We ran DFT (r2SCAN) on AgAl₂Se₄ [P4̄2m] (cell parameters taken from AgAl₂Te₄) and found that its C33 is 18.36 GPa, its C44 is 12.72 GPa, its Poisson's ratio (Hill) is 0.131, its polycrystalline longitudinal sound velocity is 2.750 km/s, its polycrystalline shear wave velocity is 1.792 km/s and its Debye temperature from elastic wave velocities is 184.3 K.
When NiMoCl₆ [R3̄] is calculated with hybrid DFT (HSE06), the C33 is 82.12 GPa, the C44 is 29.58 GPa, the highest spin magnetic moment among all atomic sites is 1.666 Bohr magnetons, the Poisson's ratio (Hill) is 0.198, the polycrystalline longitudinal sound velocity is 4.338 km/s and the polycrystalline shear wave velocity is 2.663 km/s.
When K₃TaSe₄ [I4̄2m] is calculated with DFT (PBEsol), the C33 is 18.57 GPa, the C44 is 0.80 GPa, the Poisson's ratio (Hill) is 0.448, the polycrystalline longitudinal sound velocity is 2.379 km/s, the polycrystalline shear wave velocity is 0.729 km/s and the Debye temperature from elastic wave velocities is 71.93 K.
We ran DFT (PBEsol) on Mo3Ru2Ni [P-6m2] and found that its C33 is 503.2 GPa, its C44 is 114.7 GPa, its Poisson's ratio (Hill) is 0.323, its polycrystalline longitudinal sound velocity is 6.305 km/s, its polycrystalline shear wave velocity is 3.223 km/s and its Debye temperature from elastic wave velocities is 447.3 K.